Computed values

formula & space group & system & functional & calculated Eg after N filling [eV] \\
\hline
cubic V3Al & Fm-3m, No. 225 & element: N & r2SCAN & 0.00 \\